1. a-SiO2 slab with 4.1 surface OH per nm², reaction O-[C3H9Si]* + Si(NCO)4 → O-Si(NCO)3* + [C3H9Si]NCO at a full inhibitor layer of (dimethylamino)trimethylsilane (bound by SiMe3(NMe2) + H* → SiC3H9* + C2H7N; 2.8 per nm²), 1.45 nm² supercell, gas pressure 10 Pa: transition-state theory on HSE06-D3(BJ)//r2SCAN+rVV10 (remark: not checked against measurements; an unconfirmed saddle; one patch of a glass that a learned potential made; the separated products may be too high; the slab has a lower form; with estimated vibrations) log10(net TOF / s⁻¹) at 150 °C, without competing reactions -25.9, log10(net TOF / s⁻¹) at 250 °C, without competing reactions -21.7, log10(net TOF / s⁻¹) at 350 °C, without competing reactions -18.8
2. pristine Ru(0001), bis(acetylacetonato)dioxomolybdenum adsorbed, 1.57 nm² surface unit cell: transition-state theory on rev-vdW-DF2//r2SCAN+rVV10 (remark: this method missed its lab check on desorption; a bond of the adsorbed molecule is much longer than in the gas) Arrhenius parameter E_a of molecular desorption at 250 °C 3.21 eV, log10 k_des (k_des in s⁻¹) for desorption of the intact molecule at 150 °C -16.1, log10 k_des (k_des in s⁻¹) for desorption of the intact molecule at 250 °C -8.8, log10 k_des (k_des in s⁻¹) for desorption of the intact molecule at 350 °C -3.9, log10 k_des (k_des in s⁻¹) for desorption of the intact molecule at 450 °C -0.3
3. pristine Cu(111), reaction RuO4 → RuO3* + O* at a full inhibitor layer of isopropanol (bound by iPrOH → C3H7O* + ½ H2; 3.4 per nm²), 1.48 nm² supercell, gas pressure 10 Pa: transition-state theory on r2SCAN+rVV10 (remark: not checked against measurements; the inhibitors move aside, over an unknown barrier; with estimated vibrations) Arrhenius activation energy at 250 °C, relative to the adsorbed state 0.84 eV, log10 of the attempt frequency for reaction from the adsorbed state in s⁻¹ at 250 °C 13.2, log10 of the rate constant from the adsorbed state in s⁻¹ at 250 °C 5.1, log10 of the backward rate constant (s⁻¹) at 250 °C 6.6, log10 of the forward turnover frequency in s⁻¹ at 250 °C, neglecting the reverse reaction 4.2
4. pristine TiN(100), Mo(CO)6 adsorbed on a full inhibitor layer of trimethoxy(propyl)silane (bound by Si(nPr)(OMe)3 → SiC5H13O2* + CH3O*; 1.7 per nm²), 1.78 nm² surface unit cell: optB88-vdW//r2SCAN+rVV10 (remark: not checked against measurements) E_ads of the molecule (negative = bound) -0.70 eV
5. bare W(110), reaction Mo(cht)(CO)3 → C10H7MoO3* + H* (by C-H scission; Mo(cht)(CO)3 = tricarbonyl(cycloheptatriene)molybdenum) at a full inhibitor layer of butanal (bound by butanal → C4H7O* + ½ H2; 4.0 per nm²), less one molecule per cell,, 1.48 nm² cell: rev-vdW-DF2//r2SCAN+rVV10 (remark: not checked against measurements; the inhibitors move aside, over an unknown barrier) TS energy relative to separated reactants 0.19 eV, activation energy E_a referenced to the adsorbed state 2.73 eV, TS energy on the inhibited surface relative to that on the uninhibited surface, each at its best site 5.44 eV
6. a-HfO2 slab with 6.7 surface OH per nm², reaction [C6H5FN]* + HfCl4 → Cl* + [C6H5FN]HfCl3 at a full inhibitor layer of FC6H4NH2 (bound by FC6H4NH2 + OH* → C6H5NF* + H2O; 3.3 per nm²), 1.19 nm² surface unit cell: optB88-vdW//r2SCAN+rVV10 (remark: not checked against measurements; one patch of a glass that a learned potential made) energy of the separated products relative to the separated reactants 0.14 eV